formula & symmetry & case & method & remark & result & observed \\
\hline
Ag2BeSnSe4 & No. 82 & light: sun, lifetime: 1, gap: HSE06, bands: semilocal & a photovoltaic cell's simulation (drift-diffusion, with HSE06's gap and AMSET on r²SCAN's bands) & - & η_cell under solar irradiation 17.2 %; open-circuit voltage under solar illumination 0.74 V; Isc per watt of incident sunlight 304 mA/W; J–V curve fill factor under solar irradiation 77 % & - \\
B6O & R-3m & - & GGA-PBEsol & - & magnetization M 0.00 μB/atom & - \\
NiIrSbO6 & No. 102 & (110) slab & r²SCAN+U & - & surface energy γ 1.35 J/m2 & - \\
Na3CrF5 & No. 8 & - & r²SCAN+U & - & maximum magnetic moment on an individual atom 3.12 Bohr magnetons; saturation magnetisation μ_0M_s 0.00 T; ferromagnetic stabilization energy relative to the lowest competing magnetic order -15 meV per magnetic atom & - \\
K9Ti9SbTe17 & P3m1 & double counting: fixed, kelvin: 600 & PBEsol+DMFT at 600 K with a fixed double counting, paramagnetic & - & paramagnetic DMFT band gap 0.0 eV; mass renormalisation factor within DMFT 1.80; DMFT Sommerfeld coefficient Cel/T per formula unit 194.5 mJ/(mol K²); maximum persistent local moment μ_loc (one Cartesian component, paramagnetic DMFT) 0.80 Bohr magnetons; largest equal-time local moment ⟨m_z²⟩^(1/2) from dynamical mean-field theory (DMFT) 1.68 Bohr magnetons & - \\
LaAlO3 & No. 15 & - & r²SCAN & - & ΔHf -3.57 eV atom⁻¹ & La2Al2O6 (R-3c): formation enthalpy = -3588 kJ/mol, or -3.7185 eV/atom (298 K) \\
Sr6Ge & No. 11 & - & PET-OMat, harmonic, on a structure that the potential relaxed and DFT didn't & - & wavenumber of the lowest-lying q = 0 optical phonon computed with an ML potential (negative for an unstable mode) 10 cm-1; ML-potential frequency of the top Gamma-point phonon excluding the LO shift 149 cm-1; MLIP-predicted frequency of the softest cell-doubling mode (negative for an unstable mode) 5 cm-1; most negative phonon frequency (MLIP, 0 if no imaginary modes) 0 cm-1; MLIP maximum phonon frequency 163 cm-1; MLIP-predicted mean phonon wavenumber 80 cm-1 & - \\
Ti2Mn3Si & No. 194 & - & r²SCAN & the magnetic order is undecided & magnetization M 0.20 μB/atom & - \\
RuCu & No. 12 & - & r²SCAN & - & magnetization M 0.00 μB/atom & - \\
Ga3VO7 & No. 5 & - & r²SCAN & - & magnetization M 0.00 μB/atom & - \\
Cu2TiO5 & No. 194 & - & r²SCAN & - & magnetization M 0.00 μB/atom & - \\
MoO3(SeO2)(NO2) & No. 108 & - & r²SCAN+rVV10 & - & volume 14.7 Å3/atom & - \\
SnGe2O5 & No. 65 & - & r²SCAN+rVV10 & - & magnetization M 0.00 μB/atom & - \\
Li3La2V4O12 & No. 65 & double counting: following, bands: pbesol, kelvin: 600 & PBEsol+DMFT at 600 K & - & magnetic-ion contribution to the states at the poorer edge of the DMFT gap (0 if there is no gap or a wide band sets it) 0.00 % & - \\
FeSbO4 & No. 14 & - & r²SCAN+U & - & magnetization M 0.00 μB/atom & - \\
Rh2O3(II)-type Al2O3 & - & - & HSE & - & calculated E_gap 7.50 eV & Al2O3 (phase not stated): band gap = 8.8 eV \\
LiCa6Ni3O12 & R32 & double counting: following, kelvin: 600 & r²SCAN+DMFT at 600 K, paramagnetic & - & maximum persistent local moment μ_loc (one Cartesian component, paramagnetic DMFT) 2.72 Bohr magnetons; largest equal-time local moment ⟨m_z²⟩^(1/2) from dynamical mean-field theory (DMFT) 2.77 Bohr magnetons & - \\
Mg3IrO6 & No. 146 & - & r²SCAN & - & ΔHf -2.07 eV atom⁻¹ & - \\
LaYHfSe5 & No. 11 & - & r²SCAN+rVV10 & - & volume 26.2 Å3/atom & - \\
FeCo2Pd3 & P-3m1 & - & r²SCAN & - & bulk elastic modulus 184 GPa & - \\
KFe2OF5 & No. 123 & - & r²SCAN+U & - & G-modulus 52 GPa; modulus of elasticity 134 GPa & - \\
CdGaAsS & No. 160 & (11-20) slab & r²SCAN & - & ionisation energy 5.60 eV & - \\
ScAs3Se6 & No. 12 & - & r²SCAN+rVV10 & - & ΔHf -0.58 eV atom⁻¹ & - \\
SiB2CS2 & No. 156 & - & r²SCAN+rVV10 & - & ρ_calc 2.75 g/cm^3; formation energy with respect to competing phases 36 meV atom⁻¹; cohesive energy Ec 5.63 eV atom⁻¹ & - \\